First-principles data

compound	symmetry	functional	density of states at the Fermi level [per eV per atom]
BaSrIn6	Pmm2	r²SCAN	0.37
V12NiSi3	Pmmm	r²SCAN	1.05
NiPSe	P2_1/c, #14	r²SCAN	0.52
magnesium zinc germanide MgZnGe	Pnma, #62	r²SCAN	0.19
Cr-Pd-Ag compound CrPd6Ag	P4/mmm, #123	r²SCAN	1.20
La-Pd-Au compound La2Pd2Au	P4/mbm, #127	r²SCAN	0.76
Y8NTe4S3	R-3m	r²SCAN	0.26
vanadium molybdenum sulfide V3MoS6	P6_322, #182	r²SCAN	0.029